Computed values

PBE+U gives Al16 Gd4 Ni3 [P4/mmm] a max. atomic spin moment m$_{s}$ of 6.920 μB.
PET-OMAD-S (machine-learned potential) predicts that W2Mo3 [C2/m] has a V/N of 15.5 Å^3/atom.
rev-vdW-DF2 gives Ba1 O2 Zr1 [R3m] (-1% axial strain in the [0001] direction) a Fermi velocity averaged over the Fermi surface of 1.968 10⁵ m/s, a strain energy of 0.687 meV atom⁻¹ and a uniaxial normal stress (compression negative) of -0.827 GPa.
PET-MAD-S 1.6 (machine-learned potential) gives S1 Se2 Sn4 Te1 [Pmm2] (under biaxial strain of -1% in the (001) plane) a strain energy of 2.618 meV atom⁻¹ and an average in-plane stress (σ$_{xx}$ + σ$_{yy}$)/2 (tensile > 0) of -0.694 GPa.
GGA-PBEsol predicts that Bi1 Li3 [P6$_{3}$/mmc] has a theoretical density of 4.649 g/cm3, an average nearest-neighbor distance ⟨d$_{NN}$⟩ of 2.737 angstrom, a lattice constant a of 4.742 angstrom, a lattice parameter c of 8.429 angstrom and a mean bond length between the Bi site and its 11 nearest neighbours of 2.934 angstrom. Experimentally, Bi1 Li3 (Fm-3m) has a density of 5.03 g/cm³ (X-ray density).
r²SCAN predicts that Cs1 O6 Se1 Te1 [Imma] (remark: doubtful: it includes the strain energy of another functional's geometry) has a formation energy per atom of -1.07 eV per atom.
LDA gives perovskite RbMnF3 [Pm-3m] (remark: not the ground state) a magnetic moment per atom of 1.00 μ_B/atom.
GGA-PBE predicts that Ba3Al2TiO8 [Cm] (remark: doubtful) has a directional harmonic mean hole mass ⟨1/m$_{h}$*⟩⁻¹ of 3.103 m₀.
PW91 gives antifluorite Na2Se [Fm-3m] a formation energy per atom of -1.16 eV per atom. When it is measured, the formation enthalpy is -82 kcal/mol (CaF2 type, 298 K).
GGA-PBEsol gives ordered Hf$_{0.25}$Ti$_{0.75}$Si [Pmmm] ([001], [100] shear strain component = +4.5%) a mean density of states in a window of roughly ±0.2 eV centred on E$_{F}$ of 0.563 states/eV per atom, a strain energy of 14.52 meV atom⁻¹ and a shearing stress of 6.993 GPa.
TPSS predicts that Al2 C4 Ti3 V3 [P3m1] has a mean density of states in a window of roughly ±0.4 eV centred on E$_{F}$ of 0.436 states/eV per atom.
GGA-PBEsol predicts that Hf1 O5 W1 [I4mm] has an average electron effective mass of 0.44 m₀.